DFT results

Mg(CH2N5)2·4H2O (space group P-1, No. 2) by r2SCAN+rVV10 → mean atomic volume 8.5 Å³/atom
Mn2Se3 (space group C2/m, No. 12) by DFT-r2SCAN → Mn-3d N(EF) per eV per Mn atom 0.17, Se-4p N(EF) per eV per Se atom 0.30
Li2SeO4 (space group R-3, No. 148) by DFT-r2SCAN → valence-band hole effective mass within the ab plane 7.8 m₀, c-axis hole mass mh,c 9.9 m₀
C3H10BaNO9P3 (space group P-1, No. 2) by DFT-HSE06 → calculated energy band gap 7.67 eV
HfZrFe (space group C2/m, No. 12) by DFT-r2SCAN → closest Hf–Fe contact distance 2.57 angstrom, closest Zr–Fe contact distance 2.62 angstrom
Rb4ScU3S8 (space group R-3m, No. 166) by r2SCAN+rVV10 → mean net atomic charge of Rb from Bader analysis 0.79 e, mean net atomic charge of Sc from Bader analysis 1.85 e, mean net atomic charge of U from Bader analysis 1.92 e, mean net atomic charge of S from Bader analysis -1.34 e
CaY2Al9 (space group R-3m, No. 166) by DFT-r2SCAN → formation enthalpy -0.36 eV per atom
CrAsP (space group C2/m, No. 12) by DFT-r2SCAN → nearest-neighbour spacing d(P–P) 2.24 angstrom, closest Cr–P contact distance 2.38 angstrom, closest Cr–As contact distance 2.55 angstrom